Compound & Space group & Theory & Result & expt. \\
\hline
La4Gd4Cu4ZrTiO20 & P-1, no. 2 & HSE06, on the structure from r²SCAN+U & electronic part of the relative permittivity (εel) 4.74 & - \\
Rb4Hf4Ge3O16 & P-4, no. 81 & r²SCANh & electronic part of the relative permittivity (εel) 2.43; frequency of the softest optical mode at the Brillouin-zone center 27 cm^-1; highest zone-centre phonon wavenumber with the longitudinal-optical (LO) correction 869 cm^-1 & - \\
ScAl16N17 & Cmc2_1, no. 36 & DFT (r2SCAN) & electronic part of the relative permittivity (εel) 4.35; frequency of the softest optical mode at the Brillouin-zone center 75 cm^-1; highest zone-centre phonon wavenumber with the longitudinal-optical (LO) correction 918 cm^-1 & - \\
Ti2PoO6 & C2/m, no. 12 & r²SCANh & electronic part of the relative permittivity (εel) 6.12; frequency of the softest optical mode at the Brillouin-zone center -135 cm^-1; highest zone-centre phonon wavenumber with the longitudinal-optical (LO) correction 806 cm^-1 & - \\
BaHf2SnS6 & Pmn2_1, no. 31 & HSEsol & electronic part of the relative permittivity (εel) 7.73; frequency of the softest optical mode at the Brillouin-zone center 33 cm^-1; highest zone-centre phonon wavenumber with the longitudinal-optical (LO) correction 352 cm^-1 & - \\
cubic lead zirconate & - & r²SCANh & electronic part of the relative permittivity (εel) 5.82; frequency of the softest optical mode at the Brillouin-zone center -136 cm^-1; highest zone-centre phonon wavenumber with the longitudinal-optical (LO) correction 702 cm^-1 & PbZrO3 (Pbam): electronic permittivity = 4.8 \\
Ca4Ta6O19 & I23, no. 197 & hybrid DFT (HSE06) & electronic part of the relative permittivity (εel) 3.80; frequency of the softest optical mode at the Brillouin-zone center 35 cm^-1; highest zone-centre phonon wavenumber with the longitudinal-optical (LO) correction 841 cm^-1 & - \\
Li2VHO2 & P-3m1, no. 164 & HSE06, on the structure from r²SCAN & electronic part of the relative permittivity (εel) 4.20 & - \\
tetragonal cesium perrhenate & I4_1/a, no. 88 & PBE0 & electronic part of the relative permittivity (εel) 2.41; frequency of the softest optical mode at the Brillouin-zone center 34 cm^-1; highest zone-centre phonon wavenumber with the longitudinal-optical (LO) correction 1031 cm^-1 & - \\
GaAl3O6 & R-3, no. 148 & r²SCANh & electronic part of the relative permittivity (εel) 3.19; frequency of the softest optical mode at the Brillouin-zone center 180 cm^-1; highest zone-centre phonon wavenumber with the longitudinal-optical (LO) correction 870 cm^-1 & - \\
karrooite (magnesium dititanate) & Cmcm, no. 63 & DFT (r2SCAN) & electronic part of the relative permittivity (εel) 4.70; frequency of the softest optical mode at the Brillouin-zone center 120 cm^-1; highest zone-centre phonon wavenumber with the longitudinal-optical (LO) correction 904 cm^-1; wavenumber of the lowest infrared-active vibration 124 cm^-1; static birefringence Δn(0) 0.83 & - \\
Ca7Si16O39 & P-3 & DFT (r2SCAN) & electronic part of the relative permittivity (εel) 2.26; frequency of the softest optical mode at the Brillouin-zone center 58 cm^-1; highest zone-centre phonon wavenumber with the longitudinal-optical (LO) correction 1250 cm^-1 & - \\